First-principles data

In3Ir2, (0001) film, approximately 11 Å thick, with Cd on the outermost In sites; rev-vdW-DF2; WF: 4.2 eV
Co4Cr in I4/m, (1 1 0) surface plane, thickness t = 7.7 Å; DFT (r2SCAN) (remark: doubtful); WF: 4.5 eV
Sc4PdZnGa2, (11-20) film, about 9 Å thick ({110} on the underlying cubic axes), with In for the outermost Ga; DFT (r2SCAN); WF: 3.8 eV
Ni4ZnAl in C2/m, (100) surface, 11.5 Å film; DFT (LDA); WF: 4.6 eV
Zn2Cu4Y in I4/mmm, (1 0 1) surface plane, thickness t = 11.6 Å; DFT (PBEsol); WF: 4.7 eV
InZn3Ag3 in P6_3/m, (0001) surface plane, thickness t = 7.0 Å; hybrid DFT (HSE06); WF: 4.4 eV
PtAu3, (110) film, about 8 Å thick ({100} on the underlying cubic axes); DFT (LDA); WF: 5.4 eV
Mg4CaBa5 in P4/mmm, (1 0 1) surface plane, thickness t = 4.2 Å; N12; WF: 2.4 eV
Pt2SrAs2 in P2_1/c, (0 1 0) surface plane, thickness t = 8.9 Å; mBEEF (remark: doubtful: the cells may differ in a second way, such as a distortion that only some of them made, so their differences needn't come from the stated change); WF: 4.1 eV
Sn3GaSc2 in I4_1/amd, (0 0 1) surface plane, thickness t = 22.6 Å; DFT (r2SCAN); WF: 4.1 eV
MoWTaSe6 in Cm, sheet, 1-layer; DFT (r2SCAN); WF: 5.4 eV
AlAg, (100) film, roughly 9 Å in thickness, a {110} face of the cubic parent, outermost aluminum substituted with indium; vdW-DF2; WF: 4.5 eV